At the PET-OMAD-S (machine-learned potential) level, the Hf-Ti-Al-In compound Hf<sub>6</sub>Ti<sub>6</sub>Al<sub>3</sub>In (Fmm2) shows a polycrystalline transverse sound velocity of 2.442 km/s and a Debye temperature Θ<sub>D</sub> from the average sound velocity of 306.6 K.

At the hybrid DFT (HSE06) level, LuSc5IrO12 (P1) shows a polycrystalline transverse sound velocity of 3.686 km/s and a Debye temperature Θ<sub>D</sub> from the average sound velocity of 542.4 K.

According to PET-OMat-S (machine-learned potential), Li<sub>4</sub>Ba<sub>2</sub>SrCaBi<sub>4</sub> (C2/m) has a polycrystalline transverse sound velocity of 1.936 km/s and a Debye temperature Θ<sub>D</sub> from the average sound velocity of 202.9 K.

According to DFT-PBEsol, MgZnSi<sub>2</sub>O<sub>6</sub> (C2/c) has a polycrystalline transverse sound velocity of 4.058 km/s and a Debye temperature Θ<sub>D</sub> from the average sound velocity of 602.9 K.

At the MACE-MPA-0 (machine-learned potential) level, the magnesium cadmium mercury selenide Mg<sub>2</sub>CdHgSe<sub>4</sub> (Cm) shows a polycrystalline transverse sound velocity of 1.772 km/s and a Debye temperature Θ<sub>D</sub> from the average sound velocity of 193.0 K.

At the DFT-PBEsol level, Ta<sub>2</sub>Pt<sub>2</sub>SiGe (Pm) shows a polycrystalline transverse sound velocity of 2.346 km/s and a Debye temperature Θ<sub>D</sub> from the average sound velocity of 313.7 K.

According to SevenNet-l3i5 (machine-learned potential), V12AlSn3 (Fm-3) has a polycrystalline transverse sound velocity of 2.308 km/s and a Debye temperature Θ<sub>D</sub> from the average sound velocity of 315.2 K.

According to PET-OMat-S (machine-learned potential), the V-Co-Pd compound V<sub>4</sub>Co<sub>5</sub>Pd (Cm) has a polycrystalline transverse sound velocity of 2.717 km/s and a Debye temperature Θ<sub>D</sub> from the average sound velocity of 397.4 K.

At the DFT-PBEsol level, Ba<sub>2</sub>Cu<sub>2</sub>SO<sub>3</sub> (Fmmm) shows a polycrystalline transverse sound velocity of 2.584 km/s and a Debye temperature Θ<sub>D</sub> from the average sound velocity of 334.0 K.

At the MACE-MPA-0 (machine-learned potential) level, the barium hafnium zirconium oxide Ba<sub>2</sub>Hf<sub>2</sub>ZrO<sub>8</sub> (C2/m) shows a polycrystalline transverse sound velocity of 2.432 km/s and a Debye temperature Θ<sub>D</sub> from the average sound velocity of 316.2 K.

At the PET-OMat-S (machine-learned potential) level, the Zr-Mn-In compound ZrMnIn<sub>3</sub> (P2/m) (remark: not the ground state) shows a polycrystalline transverse sound velocity of 2.114 km/s and a Debye temperature Θ<sub>D</sub> from the average sound velocity of 253.3 K.

According to DFT-PBEsol, the cesium strontium tin sulfide Cs<sub>2</sub>SrSn<sub>2</sub>S<sub>4</sub> (C2/m) has a polycrystalline transverse sound velocity of 1.545 km/s and a Debye temperature Θ<sub>D</sub> from the average sound velocity of 163.7 K.

According to PET-OMAD-S (machine-learned potential), the Ir-Cu-Al-Ga compound Ir<sub>8</sub>Cu<sub>2</sub>Al<sub>5</sub>Ga (Amm2) has a polycrystalline transverse sound velocity of 2.644 km/s and a Debye temperature Θ<sub>D</sub> from the average sound velocity of 372.2 K.

According to MACE-MPA-0 (machine-learned potential), Ir4SbAs3Te4 (P1) has a polycrystalline transverse sound velocity of 2.672 km/s and a Debye temperature Θ<sub>D</sub> from the average sound velocity of 320.3 K.

At the DFT-PBEsol level, ordered GaP<sub>0.2</sub>As<sub>0.8</sub> (I-4m2) shows a polycrystalline transverse sound velocity of 2.972 km/s and a Debye temperature Θ<sub>D</sub> from the average sound velocity of 349.6 K.

At the PET-OMAD-S (machine-learned potential) level, Hg<sub>2</sub>Al<sub>5</sub>In<sub>3</sub>Sb<sub>8</sub>Te<sub>2</sub> (Pm) shows a polycrystalline transverse sound velocity of 1.968 km/s and a Debye temperature Θ<sub>D</sub> from the average sound velocity of 206.6 K.

According to DFT-PBEsol, Sr2ZnNAs (P21/m) has a polycrystalline transverse sound velocity of 2.638 km/s and a Debye temperature Θ<sub>D</sub> from the average sound velocity of 310.5 K.

At the PET-MAD-S 1.6 (machine-learned potential) level, Mg3Y2LuIr2Au (Amm2) shows a polycrystalline transverse sound velocity of 1.933 km/s and a Debye temperature Θ<sub>D</sub> from the average sound velocity of 235.4 K.

According to DFT-PBEsol, the W-Mn compound W<sub>4</sub>Mn (I4/m) has a polycrystalline transverse sound velocity of 2.659 km/s and a Debye temperature Θ<sub>D</sub> from the average sound velocity of 360.5 K.

At the SevenNet-l3i5 (machine-learned potential) level, the zirconium niobium tantalum germanide Zr<sub>2</sub>Nb<sub>3</sub>TaGe<sub>4</sub> (Pm) shows a polycrystalline transverse sound velocity of 2.643 km/s and a Debye temperature Θ<sub>D</sub> from the average sound velocity of 337.1 K.

At the PET-MAD-S 1.6 (machine-learned potential) level, the La-Pd-Zn-Sn compound La<sub>2</sub>Pd<sub>2</sub>ZnSn (Pmc2<sub>1</sub>) shows a polycrystalline transverse sound velocity of 1.469 km/s and a Debye temperature Θ<sub>D</sub> from the average sound velocity of 172.6 K.

According to PET-OMat-S (machine-learned potential), the Pt-Co-Rh-Al compound PtCo<sub>2</sub>Rh<sub>3</sub>Al<sub>6</sub> (Cmmm) has a polycrystalline transverse sound velocity of 2.612 km/s and a Debye temperature Θ<sub>D</sub> from the average sound velocity of 371.1 K.

At the hybrid DFT (HSE06) level, Sc<sub>3</sub>AsSeS (Imm2) shows a polycrystalline transverse sound velocity of 3.571 km/s and a Debye temperature Θ<sub>D</sub> from the average sound velocity of 439.5 K.

According to PET-OMAD-S (machine-learned potential), the scandium hafnium bismuth arsenide Sc<sub>4</sub>Hf<sub>4</sub>Bi<sub>3</sub>As (I4mm) has a polycrystalline transverse sound velocity of 1.783 km/s and a Debye temperature Θ<sub>D</sub> from the average sound velocity of 211.3 K.

At the hybrid DFT (HSE06) level, BaSrZrTaO<sub>6</sub> (F-43m) shows a polycrystalline transverse sound velocity of 3.548 km/s and a Debye temperature Θ<sub>D</sub> from the average sound velocity of 490.2 K.

According to PET-OMat-S (machine-learned potential), NbV5IrAu (Pmm2) has a polycrystalline transverse sound velocity of 2.822 km/s and a Debye temperature Θ<sub>D</sub> from the average sound velocity of 384.1 K.

At the MACE-MPA-0 (machine-learned potential) level, CaCu<sub>3</sub>Si<sub>2</sub>Ge<sub>2</sub>O<sub>12</sub> (C2/m) shows a polycrystalline transverse sound velocity of 4.791 km/s and a Debye temperature Θ<sub>D</sub> from the average sound velocity of 753.2 K.

At the PET-OMat-S (machine-learned potential) level, the Sr-Ca-Pd-Ag compound SrCa<sub>3</sub>Pd<sub>4</sub>Ag<sub>4</sub> (Pmm2) shows a polycrystalline transverse sound velocity of 1.988 km/s and a Debye temperature Θ<sub>D</sub> from the average sound velocity of 239.8 K.

According to PET-OMAD-S (machine-learned potential), Nb8Mo6IrRu (Fmmm) has a polycrystalline transverse sound velocity of 2.715 km/s and a Debye temperature Θ<sub>D</sub> from the average sound velocity of 359.3 K.

At the DFT-PBEsol level, Zr2ZnAl (Amm2) shows a polycrystalline transverse sound velocity of 3.148 km/s and a Debye temperature Θ<sub>D</sub> from the average sound velocity of 392.2 K.

In the lab, Sn (I41/amd) shows a transverse speed of sound of 1740 m/s and a Debye temperature of 200 K (low-temperature value). At the DFT-PBEsol level, Sn (elemental tin) (Cmcm) shows a polycrystalline transverse sound velocity of 1.843 km/s and a Debye temperature Θ<sub>D</sub> from the average sound velocity of 182.6 K.

According to PET-MAD-S 1.6 (machine-learned potential), Li<sub>2</sub>MgZrSe<sub>3</sub>S (Pm) has a polycrystalline transverse sound velocity of 2.723 km/s and a Debye temperature Θ<sub>D</sub> from the average sound velocity of 331.6 K.